[HSE06 ΔSCF on r2SCAN+rVV10 geometries] bare a-Al2O3, surface Al atom (bonded to 3 O, and to O of the adsorbate; 0.1 Å below the adsorbate-free surface's top heavy atom) beside reacted acetic acid (split into C2H3O2 (on Al) and H (on O)), coverage 0.90 × 10¹⁴ cm⁻² (remark: one small patch, and a learned potential made the glass; other products may be lower): Al 2p3/2 binding energy shift relative to the substrate peak = -0.17 eV
[r2SCAN ΔSCF on r2SCAN+rVV10 geometries] AlN(0001) with a 3:4 ratio of adsorbed F to top-layer Al, surface Al atom (bonded to 3 N, and to C of the adsorbate; 1.8 Å below the adsorbate-free surface's top heavy atom) beside reacted GaMe3 (split into C2H6Ga (on Al and F) and CH3 (on Al)), coverage 1.00 × 10¹⁴ cm⁻² (remark: its lab check passed, but had no case like this; the slab has an unscreened polarization field; the slab's own field lowers the top's lines by roughly 0.55 eV against the substrate's; other products may be lower): Al 2p3/2 binding energy shift relative to the substrate peak = 0.47 eV, Al 2p3/2 core-level shift excluding final-state screening, relative to the same line of the substrate = 0.38 eV